1. wurtzite SiC, Si-site Al: a hydrogen-like model (on r²SCAN's band mass) (remark: a hydrogen-like estimate) E_A − E_V 0.16 eV, depth of the deepest CTL from the closest band edge 0.16 eV
2. orthorhombic Eu₃Rh (Pnma): r2SCAN meta-GGA G-modulus 14 GPa, Young's modulus (Y) 36 GPa
3. rhombohedral Hf₁₂TiN₇ (R3̄): r2SCAN meta-GGA magnetic moment per atom 0.0 μB per atom
4. monoclinic KGd(CO₃)₂ (C2/c): r2SCAN meta-GGA G-modulus 25 GPa, Young's modulus (Y) 65 GPa
5. hexagonal CdZr₃N₂ (P6₃/mmc): r2SCAN meta-GGA magnetic moment per atom 0.0 μB per atom
6. orthorhombic WMo(001) slab (Cmmm): DFT (PBEsol) specific surface energy 3.4 J/m^2
7. tetragonal Zr₃Zn (I4/mmm): DFT (PBEsol) K_0 102 GPa
8. monoclinic LaMg₃Ir (P2₁/m): r²SCAN+rVV10 average volume per atom 23 Å³/atom